Computed values

LaRhF7 [P21/c] | r²SCAN | mean La Bader volume 17.8 Å3 | mean Rh Bader volume 10.5 Å3 | mean F Bader volume 15.1 Å3
AlAsCdSe [R3m] | r2SCAN+rVV10 | mean Cd Bader volume 21.8 Å3 | mean Al Bader volume 7.5 Å3 | mean As Bader volume 38.3 Å3 | mean Se Bader volume 32.8 Å3
LuAlO3 [R-3c] | r²SCAN | mean Lu Bader volume 11.5 Å3 | mean Al Bader volume 3.0 Å3 | mean O Bader volume 11.6 Å3
Bi$_2$Sc$_6$V [P$\bar{6}$2m] | r²SCAN | mean Sc Bader volume 15.0 Å3 | mean V Bader volume 41.0 Å3 | mean Bi Bader volume 41.9 Å3
L21 Pd$_2$SnZr | r²SCAN | mean Pd Bader volume 19.3 Å3 | mean Zr Bader volume 13.7 Å3 | mean Sn Bader volume 19.3 Å3
HfP$_2$S$_6$ [P4$_2$/m] | r²SCAN | mean Hf Bader volume 12.6 Å3 | mean P Bader volume 10.7 Å3 | mean S Bader volume 29.4 Å3
Si$_2$TiZr$_2$ [P4/mbm] | r²SCAN | mean Zr Bader volume 15.6 Å3 | mean Ti Bader volume 13.7 Å3 | mean Si Bader volume 21.9 Å3
TeY$_2$Zn [R$\bar{3}$m] | r2SCAN+rVV10 | mean Y Bader volume 17.7 Å3 | mean Zn Bader volume 34.3 Å3 | mean Te Bader volume 38.4 Å3
CdCeK$_2$O$_4$ [P2/m] | r²SCAN | mean K Bader volume 18.4 Å3 | mean Ce Bader volume 15.9 Å3 | mean Cd Bader volume 15.6 Å3 | mean O Bader volume 15.2 Å3
Tl2IrBr2Cl4 [C2/m] | r2SCAN+rVV10 | mean Tl Bader volume 28.9 Å3 | mean Ir Bader volume 14.3 Å3 | mean Br Bader volume 29.5 Å3 | mean Cl Bader volume 26.0 Å3
Fe$_4$RhV [F$\bar{4}$3m] | r²SCAN | mean V Bader volume 10.9 Å3 | mean Fe Bader volume 11.8 Å3 | mean Rh Bader volume 18.0 Å3
Pt$_5$Sc$_4$Sr [P4/mmm] | r²SCAN | mean Sr Bader volume 17.9 Å3 | mean Sc Bader volume 10.0 Å3 | mean Pt Bader volume 26.3 Å3
MgNiIr4Ga2 [P4/mmm] | r²SCAN | mean Mg Bader volume 4.5 Å3 | mean Ni Bader volume 9.5 Å3 | mean Ir Bader volume 18.7 Å3 | mean Ga Bader volume 10.0 Å3
Fr$_4$O$_4$Pt [I4/m] | r2SCAN+rVV10 | mean Fr Bader volume 36.3 Å3 | mean Pt Bader volume 21.7 Å3 | mean O Bader volume 15.2 Å3
B$_2$NbNi [Pnma] | r²SCAN | mean Nb Bader volume 11.5 Å3 | mean Ni Bader volume 10.2 Å3 | mean B Bader volume 8.2 Å3
Al$_5$AuNi$_4$ [P4/mmm] | r²SCAN | mean Ni Bader volume 18.0 Å3 | mean Au Bader volume 22.8 Å3 | mean Al Bader volume 6.2 Å3
Cr2Se3 [P-31c] | r²SCAN | mean Cr Bader volume 10.7 Å3 | mean Se Bader volume 27.0 Å3
AgPdSc$_4$Zn$_2$ [R$\bar{3}$m] | r²SCAN | mean Sc Bader volume 11.9 Å3 | mean Pd Bader volume 28.4 Å3 | mean Ag Bader volume 27.4 Å3 | mean Zn Bader volume 23.3 Å3
Au4SnSb [P1] | r²SCAN | mean Au Bader volume 22.8 Å3 | mean Sn Bader volume 20.4 Å3 | mean Sb Bader volume 22.5 Å3
P$_3$TlZn$_4$ [R$\bar{3}$m] | r²SCAN | mean Zn Bader volume 14.3 Å3 | mean Tl Bader volume 29.2 Å3 | mean P Bader volume 24.6 Å3
Bi$_2$Ca$_3$PdSn$_3$ [P$\bar{6}$2m] | r2SCAN+rVV10 | mean Ca Bader volume 15.4 Å3 | mean Pd Bader volume 23.6 Å3 | mean Sn Bader volume 30.7 Å3 | mean Bi Bader volume 42.4 Å3
PdTe (palladium monotelluride) [Fm$\bar{3}$m] | r²SCAN | mean Pd Bader volume 18.5 Å3 | mean Te Bader volume 24.7 Å3
Al$_3$Cr [Pm$\bar{3}$m] | r²SCAN | mean Cr Bader volume 15.2 Å3 | mean Al Bader volume 14.6 Å3
Pr2Pt3Si5 [Ibam] | r²SCAN | mean Pr Bader volume 19.0 Å3 | mean Pt Bader volume 23.2 Å3 | mean Si Bader volume 14.0 Å3
C14 Cr$_2$Ta | r²SCAN | mean Ta Bader volume 15.3 Å3 | mean Cr Bader volume 12.9 Å3
C$_{12}$H$_{19}$CuN$_5$O$_2$S [P$\bar{1}$] | r2SCAN+rVV10 | mean Cu Bader volume 10.2 Å3 | mean C Bader volume 8.7 Å3 | mean O Bader volume 15.0 Å3 | mean N Bader volume 13.3 Å3 | mean H Bader volume 5.9 Å3 | mean S Bader volume 28.3 Å3
Mn2PdPt9 [P4/mmm] | r²SCAN | mean Mn Bader volume 9.5 Å3 | mean Pd Bader volume 13.6 Å3 | mean Pt Bader volume 16.4 Å3
CaPtZn2 [Pnma] | r²SCAN | mean Ca Bader volume 14.1 Å3 | mean Pt Bader volume 27.0 Å3 | mean Zn Bader volume 17.5 Å3
B$_2$CaLaPt$_8$ [P6/mmm] | r²SCAN | mean Ca Bader volume 12.3 Å3 | mean La Bader volume 20.7 Å3 | mean Pt Bader volume 18.9 Å3 | mean B Bader volume 6.2 Å3
monoclinic cerium iron fluoride CeFe2F8 [Cm, #8] | r2SCAN+U | mean Ce Bader volume 17.3 Å3 | mean Fe Bader volume 8.5 Å3 | mean F Bader volume 13.8 Å3
MnFe4IrSi2 [P-4m2] | r²SCAN | mean Mn Bader volume 10.8 Å3 | mean Fe Bader volume 10.5 Å3 | mean Ir Bader volume 18.2 Å3 | mean Si Bader volume 11.8 Å3
BaNdS$_6$Sn$_2$ [Pmc2$_1$] | r²SCAN | mean Ba Bader volume 25.6 Å3 | mean Nd Bader volume 18.7 Å3 | mean Sn Bader volume 17.7 Å3 | mean S Bader volume 27.4 Å3